Rh(CH2CHCHCH2)_ads → Rh_ads + CH2CHCHCH2_ads on rhodium (111)
functional: harmonic transition-state theory on optB88-vdW//rev-vdW-DF2
remark: the same calculation in rev-vdW-DF2 missed its lab check on barriers; the saddle has no imaginary mode on a rigid slab
200 °C forward rate constant, log10(k/s⁻¹): 7.9
300 °C forward rate constant, log10(k/s⁻¹): 8.6
400 °C forward rate constant, log10(k/s⁻¹): 9.1
log10(k_rev/s⁻¹) at 300 °C, per site at unit coverages: 10.1

surface step CH3C(O)CC(CH)O* + O* → CH2C(O)CC(CH)O* + OH* on the (211) face of iridium
functional: harmonic transition-state theory on r2SCAN+rVV10//rev-vdW-DF2
remark: the same calculation in rev-vdW-DF2 missed its lab check on barriers
log10 k_fwd (s⁻¹ per site, unit coverages) at 200 °C: -0.5
log10 k_fwd (s⁻¹ per site, unit coverages) at 300 °C: 1.8
log10 k_fwd (s⁻¹ per site, unit coverages) at 400 °C: 3.4
log10(k_rev/s⁻¹) at 300 °C, per site at unit coverages: 0.8

Al(CH3)3(a) + MoO2I2(a) → Al(CH3)3I(a) + MoO2I(a) on a Mo(110) surface
functional: harmonic transition-state theory on rev-vdW-DF2
remark: this method missed its lab check on barriers; close to its periodic image, so may depend on the cell's size; only an estimate, as no saddle converged
log10 k_fwd (s⁻¹ per site, unit coverages) at 200 °C: 0.0
log10 k_fwd (s⁻¹ per site, unit coverages) at 300 °C: 2.4
log10 k_fwd (s⁻¹ per site, unit coverages) at 400 °C: 4.0

elementary step CH3CH(CH3)CH3* + * → CH3C(CH3)CH3* + H* on Ru(0001)
functional: harmonic transition-state theory on r2SCAN+rVV10//rev-vdW-DF2
remark: the same calculation in rev-vdW-DF2 missed its lab check on barriers
200 °C forward rate constant, log10(k/s⁻¹): 6.1
300 °C forward rate constant, log10(k/s⁻¹): 7.2
400 °C forward rate constant, log10(k/s⁻¹): 8.0
log10(k_rev/s⁻¹) at 300 °C, per site at unit coverages: 5.8
log10 of the reactive sticking probability at 300 °C: -2.3

decomposition of surface-bound MoO(OH) to surface-bound MoO and OH on silicon-terminated tetragonal MoSi2(112)
functional: harmonic transition-state theory on optB88-vdW//rev-vdW-DF2
remark: the same calculation in rev-vdW-DF2 missed its lab check on barriers
200 °C forward rate constant, log10(k/s⁻¹): 2.7
300 °C forward rate constant, log10(k/s⁻¹): 4.3
400 °C forward rate constant, log10(k/s⁻¹): 5.5
log10(k_rev/s⁻¹) at 300 °C, per site at unit coverages: 2.2

dissociation of adsorbed SiHN(CH3)2 into adsorbed N(CH3)2 and SiH on Si-terminated C49 TiSi2(021) (lattice parameters a < c < b)
functional: harmonic transition-state theory on r2SCAN+rVV10//rev-vdW-DF2
remark: the same calculation in rev-vdW-DF2 missed its lab check on barriers
200 °C forward rate constant, log10(k/s⁻¹): 11.0
300 °C forward rate constant, log10(k/s⁻¹): 11.5
400 °C forward rate constant, log10(k/s⁻¹): 11.8
log10(k_rev/s⁻¹) at 300 °C, per site at unit coverages: 7.2

the reaction Al(C2H5)2F* → Al(C2H5)2* + F* on Al/Ir-terminated IrAl(110)
functional: harmonic transition-state theory on optB88-vdW//rev-vdW-DF2
remark: the same calculation in rev-vdW-DF2 missed its lab check on barriers
200 °C forward rate constant, log10(k/s⁻¹): 4.0
300 °C forward rate constant, log10(k/s⁻¹): 5.8
400 °C forward rate constant, log10(k/s⁻¹): 7.1
log10(k_rev/s⁻¹) at 300 °C, per site at unit coverages: 13.1
log10 of the reactive sticking probability at 300 °C: 0.0

c-[CH2CHCHCH2CHCHCHCH]* + O* → c-[CH2CHCHCHCHCHCHCH]* + OH* on Cu(111)
functional: harmonic transition-state theory on RPBE//rev-vdW-DF2
log10 k_fwd (s⁻¹ per site, unit coverages) at 200 °C: 12.1
log10 k_fwd (s⁻¹ per site, unit coverages) at 300 °C: 12.3
log10 k_fwd (s⁻¹ per site, unit coverages) at 400 °C: 12.5
log10(k_rev/s⁻¹) at 300 °C, per site at unit coverages: 6.6